Simulation summary

formula  symmetry  case  theory  remark  result  experiment
CaReH9  P6_3/mmc, hexagonal  -  PET-OMat-S+D3(BJ) (machine-learned potential)  -  B_0 42 GPa  -
Ga2Al2As3Bi  Pm, monoclinic  -  GGA-PBE  -  unit-cell parameter a 7.253 angstrom; unit cell dimension b 4.188 angstrom; lattice parameter c 7.275 angstrom; ρ_calc 5.000 g/cm³; ⟨d_NN⟩ 2.525 angstrom; β angle of the conventional unit cell 109.5 deg  -
Ge5Si9  Imm2, orthorhombic  -  GGA-PBEsol  doubtful: the gap is so narrow that the bands may be inverted  hole eff. mass (directional harmonic avg.) 0.175 m_0  -
Ni6InAs  P4/mmm, tetragonal  under biaxial strain of +1.2% in the (100) plane  GGA-PBEsol  -  total energy per atom referenced to zero strain 2.027 meV atom⁻¹; average in-plane stress (tensile positive) 2.465 GPa  -
MgZnSe2  R3m  +3% uniaxial strain along [0001]  GGA-PBEsol  -  V/N 25 Å^3/atom  -
Cu4OS  P-43m, cubic  +2% strain applied along the [111] axis  HSE06  -  calculated smallest direct gap 2.373 eV  -
Ga2AlAs3  Imm2, orthorhombic  under biaxial strain of +0.8% in the (001) plane  CHGNet 0.3.0 (machine-learned potential)  -  V/N 24 Å^3/atom  -
NiO (nickel monoxide)  R-3m, rhombohedral  under biaxial strain of +2% in the (11-20) plane  GGA-PBEsol  -  relative change in the (11-20) interplanar spacing -2.095 %  -
AgP2BiS6  -  2D form, keeping the AgP2BiSe6 lattice  GGA-PBE  -  vertical distance between the top and bottom atoms 3.461 angstrom; mean first-shell distance ⟨R⟩ for the S site 2.058 angstrom  -
AlPO4 (aluminum orthophosphate)  I-4, tetragonal  under biaxial strain of -0.75% in the (001) plane  r²SCAN  -  total energy per atom referenced to zero strain 0.185 meV atom⁻¹; average in-plane stress (tensile positive) -0.259 GPa  -
SnSi4CGe4  R3m, rhombohedral  under 6 GPa pressure  LAK  doubtful  electronic density of states near the Fermi level (within about 0.2 eV) 0.053 states/eV per atom  -
ordered Zr0.125Ti0.875N  P2/m, monoclinic  [001] axis strained by +3.6%, remaining dimensions unchanged  GGA-PBEsol  -  calculated bandgap 0.0 eV  -
Sr2HfSnO6  P4/mmm, tetragonal  under 6 GPa pressure  PET-OMat-S (machine-learned potential)  -  B_0 181 GPa  -
Se3Cl2  P2_1/c, monoclinic  +2.4% strain applied along the [100] axis  LDA  doubtful  m_e* 1.04 m_0  -
NbMoS2Se2  P3m1, trigonal  keeping the TiMoS2Se2 lattice  PBE+D3(BJ)  -  electronic density of states near the Fermi level (within about 0.2 eV) 0.466 states/eV per atom  -
Mg2Cd3SeTe4  R3m  -  PET-OMAD-S+D3(BJ) (machine-learned potential)  -  heat of formation -0.5 eV/atom  -
SiPBr  Ima2, orthorhombic  +1% strain applied along the [001] axis  PBE+D3(BJ)  -  total energy per atom referenced to zero strain 0.079 meV atom⁻¹; uniaxial stress σ (positive in tension) 0.104 GPa  -
3C-SiC  F-43m  -  LDA  -  ⟨ε_∞⟩ 6.971; zero-frequency electronic refractive index (directional average) 2.640; refractive index difference n_e − n_o 0.000  electronic permittivity 6.38 (3C, 298 K), refractive index 2.64 (β (zincblende)); SiC (hexagonal (synthetic moissanite), P63mc): size of the birefringence 0.043 (single crystal, at 589 nm)
AlB3N3P  Pmm2, orthorhombic  -  PET-MAD-S 1.6 (machine-learned potential)  doubtful: it includes the strain energy of another functional's geometry  heat of formation -0.3 eV/atom  -
Hg3SeTe2  P3m1, trigonal  -  HSE06  -  calculated bandgap 0.0 eV  -
α-germanium(II) telluride  -  under biaxial strain of +0.8% in the (11-20) plane  r²SCAN  -  calculated smallest direct gap 0.862 eV  -
InAgO  Cmme, orthorhombic  under 15 GPa pressure  PET-OMat-S (machine-learned potential)  doubtful: it relaxed to a cell whose proportions differ from the given one's by over 8%  V/N 15 Å^3/atom  -
ordered Hf0.25Zr0.5Ti0.25Si  Pm, monoclinic  -2% strain applied along the [001] axis  PET-OMat-S (machine-learned potential)  -  total energy per atom referenced to zero strain 5.724 meV atom⁻¹; uniaxial stress σ (positive in tension) -5.516 GPa  -
Ge3Sb4  P6_3/m, hexagonal  -  PET-OMat-S (machine-learned potential)  -  minimum optical phonon frequency ω_min at the Γ point (imaginary modes negative) 20.77 1/cm  -